DFT results

When the reaction Ti(CH3)2Cp2* → Ti(CH3)2(Cp)* + (Cp)* on Si-terminated C54-TiSi2(111) precovered with 7.7 CH3 per nm² (1.82 nm² of surface per periodic cell) is calculated with optB88-vdW//rev-vdW-DF2 (remark: the same calculation in rev-vdW-DF2 missed its lab check on clean surfaces' barriers; the surface itself rearranges; only an estimate, as no saddle converged; it binds differently on the clean surface), the change in apparent activation energy relative to the clean surface, both measured from the gas phase is 1.74 eV.

We ran PBEsol (partly with r2SCAN force constants) + T-matrix and Boltzmann transport on a Fe substitutional on Ga (Fe_Ga) in β-Ga2O3 (octahedral Ga site, charge state +1, 2 unpaired electrons, no free-carrier scattering, 1×10²⁰ cm⁻³, direction-averaged) (remark: the same calculation in r2SCAN missed its lab check on dopants that give free carriers; leaves out scattering by the defect's spin or reorientation; the change in the bonds probably reaches beyond the atoms calculated; sensitive to a small gap between the defect's levels) and found that its LTC at 300 K with the defect modelled solely by its mass difference ΔM is 16.9 W/m·K.

When an O atom (bonded to 3 In and 1 Zn; 3.48 Å from the defect) at interstitial H (charge +1; as a hydroxyl; nearest metals Zn at 2.4 Å, In at 2.5 Å, Zn at 2.7 Å, In at 2.7 Å and Ga at 3.0 Å) in a-InGaZnO (In:Ga:Zn = 2:1:3) is calculated with r2SCAN meta-GGA (remark: such values missed their lab check; a learned potential made the glass; includes a lasting rearrangement of the glass), the C_Q(¹⁷O) is 3.42 MHz and the asymmetry η_Q of the quadrupole coupling tensor is 0.41.

When a surface Hf atom (bonded to 3 O and 4 F, and to Cl of the adsorbate; 2.0 Å below the adsorbate-free surface's top heavy atom) beside intact adsorbed ZrCl4 on fluorinated monoclinic HfO2(-111), with 18.3 F per nm² (coverage 0.76 per nm²) is calculated with r2SCAN on r2SCAN+rVV10 geometries (remark: the surface is metastable, as it has a lower form; partly dissociated, with a bond stretched by over 18%), the net Bader charge of the hafnium atom in the ground state is 2.69 e.

We ran r2SCAN meta-GGA on Ni on Ti's site in anatase TiO2 (I41/amd) (net spin 0 μB at charge 0 and 1 μB at charge -1) (remark: the same atoms are lower as another defect) and found that its ΔQ in the one-dimensional configuration coordinate diagram (0/-1) is 1.22 amu^½ Å and its ΔR_max between charge states 0 and -1 is 0.09 angstrom.

We ran rev-vdW-DF2 on the band of the C-O stretch of O bonded to C and two W (the higher in wavenumber of 2 such; one mode per cell) at the reacting site after the step Mo(CO)6 → Mo(CO)5* + CO* on bare W(110) (1.1 nm² cell) (remark: the product may have lower forms) and found that its average interatomic distance in the bonds that stretch is 1.283 angstrom.

When the ligand transfer O* + COF2 → O-COF* + F*, which hands F to a top Y atom (originally bonded to 5 O) on bare bixbyite Y2O3(111) (1.94 nm² cell) is calculated with r2SCAN+rVV10 (remark: the saddle covers only a later part of the step), the fluorine-yttrium distance in the transition-state geometry, for the bond that forms is 3.17 angstrom, the carbon-oxygen distance in the transition-state geometry, for the bond that forms is 1.30 angstrom, the r(C-F) at the TS, bond broken is 2.29 angstrom and the lower bound on the imaginary-mode wavenumber of the transition state is 85 cm-1.

When the reaction Ni(tmeda)Cl2(g) + 3/2 [Al(N(CH3)2)3]2(g) → NiAl(s) + 2 Al(N(CH3)2)2Cl(g) + tmeda(g) + 5 CH3NCH2(g) + 5/2 H2(g) (tmeda: tetramethylethylenediamine) is calculated with ωB97M-V with measured sublimation enthalpies and rev-vdW-DF2's formation energy of the solid (remark: this method missed its lab check), the Δ_rH(298 K) is 7.76 eV.